{"compound": "CO* → C* + O* over Ni–Si-terminated NiSi(111) bearing 8.6 CO per nm²", "system": "slab area 1.16 × 10⁻¹⁴ cm² per cell", "method": "rev-vdW-DF2", "remark": "this method missed its lab check on clean surfaces' barriers; the surface itself rearranges; the layer rearranges into a higher form than its reference, and a lower one may exist; the barrier may be far too high, as the path may not begin at the reactant's lowest pose", "activation barrier for the back reaction starting from separately adsorbed products [eV]": 2.70}
{"compound": "Si3H8* → SiH3SiH2* + SiH3* on Cl-precovered, Si-terminated CoSi2(111) (9.0 Cl/nm²)", "system": "slab area 1.12 × 10⁻¹⁴ cm² per cell", "method": "RPBE//rev-vdW-DF2", "remark": "the layer rearranges into a higher form than its reference, and a lower one may exist; an adsorbed state may be short-lived; the surface itself rearranges; may include a further rebuilding of the surface; only an estimate, as no saddle converged; the top lies below the separated reactants or products", "activation barrier for the back reaction starting from separately adsorbed products [eV]": -0.96}
{"compound": "the reaction HCOOH* → CHOH* + O* on Ru(0001) precovered with 2.9 tmm per nm²", "system": "1.02 nm² cell, tmm: trimethylenemethane", "method": "rev-vdW-DF2", "remark": "this method missed its lab check on clean surfaces' barriers; an adsorbed state may be short-lived; the barrier may be too high, as the path starts above the reactants' lowest state", "activation barrier for the back reaction starting from separately adsorbed products [eV]": 1.26}
{"compound": "the reaction SiH2I2* → SiH2I* + I* on Si-terminated NbSi2(10-12) precovered with 3.9 N(CH3)2 per nm²", "system": "1.53 nm² cell", "method": "rev-vdW-DF2", "remark": "this method missed its lab check on clean surfaces' barriers; the layer rearranges into a higher form than its reference, and a lower one may exist; only an estimate, as no saddle converged", "activation barrier for the back reaction starting from separately adsorbed products [eV]": 1.82}
{"compound": "the reaction SiH3Cl* → SiH2Cl* + H* on Si-terminated NiSi2(111) precovered with 1.7 PF3 per nm²", "system": "1.15 nm² cell", "method": "RPBE//rev-vdW-DF2", "remark": "an adsorbed state may be short-lived", "activation barrier for the back reaction starting from separately adsorbed products [eV]": 1.54}
{"compound": "dissociation of adsorbed CH3CH2OH into adsorbed CH3CHOH and H on C6H6-precovered Mo(110) (1.7 C6H6 per nm²)", "system": "slab area 1.75 × 10⁻¹⁴ cm² per cell", "method": "RPBE//rev-vdW-DF2", "activation barrier for the back reaction starting from separately adsorbed products [eV]": 0.89}
{"compound": "HCHO* → HCO* + H* on acac-precovered Ir(111) (3.1 acac/nm²)", "system": "1.61 nm² cell, acac: acetylacetonate", "method": "r2SCAN+rVV10//rev-vdW-DF2", "remark": "the same calculation in rev-vdW-DF2 missed its lab check on clean surfaces' barriers; the layer rearranges into a lower form than its reference; the layer has a lower arrangement that the search missed; the layer rearranges into a higher form than its reference, and a lower one may exist; the search may have missed a lower arrangement of the layer; the saddle is mainly another motion than the bond's breaking", "activation barrier for the back reaction starting from separately adsorbed products [eV]": 0.57}
{"compound": "H loss from SiH2Cl2* to form SiHCl2* and H* on the Si-terminated (111) facet of C54-type TiSi2 already bearing 5.9 I adatoms per nm²", "system": "slab area 1.36 × 10⁻¹⁴ cm² per cell", "method": "r2SCAN+rVV10//rev-vdW-DF2", "remark": "the same calculation in rev-vdW-DF2 missed its lab check on clean surfaces' barriers; the surface itself rearranges; an adsorbed state may be short-lived; the layer has a lower arrangement that the search missed; counts from the reactant's rearranged layer; the top may be too high, as its layer is in a higher form than the reactant's", "activation barrier for the back reaction starting from separately adsorbed products [eV]": 0.79}
{"compound": "the reaction SiH3Cl* → SiH3* + Cl* on Ru/Si-terminated CsCl-type RuSi(110) precovered with 16.5 Ru per nm²", "system": "0.97 nm² cell", "method": "RPBE//rev-vdW-DF2", "remark": "the surface itself rearranges; the program warned about an electronic state; only an estimate, as no saddle converged; a reactant or product has no intact minimum", "activation barrier for the back reaction starting from separately adsorbed products [eV]": 2.51, "apparent activation energy relative to the gas-phase reactant [eV]": 0.11}
{"compound": "surface step SiHI3* → SiHI2* + I* on the Ni termination of δ-Ni2Si(100) (cell axes b < a < c) covered beforehand with 2.9 PF3 per nm²", "system": "slab area 1.05 × 10⁻¹⁴ cm² per cell", "method": "r2SCAN+rVV10//rev-vdW-DF2", "remark": "the same calculation in rev-vdW-DF2 missed its lab check on clean surfaces' barriers; the layer rearranges into a higher form than its reference, and a lower one may exist", "activation barrier for the back reaction starting from separately adsorbed products [eV]": 1.33, "apparent activation energy relative to the gas-phase reactant [eV]": -2.23}
{"compound": "the reaction MoCl5* → MoCl4* + Cl* on Si-terminated tetragonal MoSi2(112) precovered with 19.4 Mo per nm²", "system": "1.24 nm² cell", "method": "RPBE//rev-vdW-DF2", "remark": "an adsorbed state may be short-lived; it may split as it lands; the surface itself rearranges; the layer rearranges into a lower form than its reference; the saddle has no imaginary mode on a rigid slab; further bonds break past the saddle", "activation barrier for the back reaction starting from separately adsorbed products [eV]": 2.23}
{"compound": "reaction Si2H6* → 2 SiH3* on Si-terminated tetragonal WSi2(112) precovered with 14.5 Si per nm²", "system": "slab area 1.24 × 10⁻¹⁴ cm² per cell", "method": "optB88-vdW//rev-vdW-DF2", "remark": "the same calculation in rev-vdW-DF2 missed its lab check on clean surfaces' barriers; the surface itself rearranges; the layer rearranges into a lower form than its reference; the search may have missed a lower arrangement of the layer", "activation barrier for the back reaction starting from separately adsorbed products [eV]": 3.26}